DFT results

Crystal  Space group  Method  Reflectance (450 nm) [%]  Reflectance (550 nm) [%]  Reflectance (633 nm) [%]  Reflectance (650 nm) [%]
La4AsTe2Se  P2/m  r²SCAN+rVV10  23  19  12  11
tetragonal PaFeAsN  P4/nmm, #129  r2SCAN  34  37  51  52
Fe5Co3  Immm  r2SCAN  50  51  54  54
orthorhombic CaScGe2  Amm2, #38  r2SCAN  46  41  38  37
orthorhombic Ca4Au10In3  Cmce, #64  r2SCAN  65  72  75  75
ScZrCo2  P4/mmm  r2SCAN  51  47  45  45
tetragonal Li4MgCd3  P-4m2, #115  r2SCAN  42  72  88  89
orthorhombic SmCoSi2  Cmcm, #63  r2SCAN  40  41  41  43
orthorhombic NaPt5Ge2  Immm, #71  r2SCAN  57  55  58  58
ScCu2Si  Cmcm  r2SCAN  53  54  54  54
hexagonal VMoSe2S2  P-6m2, #187  r²SCAN+rVV10  39  40  42  41
tetragonal BaYMn2O5  P4/nmm, #129  r²SCAN+U  13  12  10  10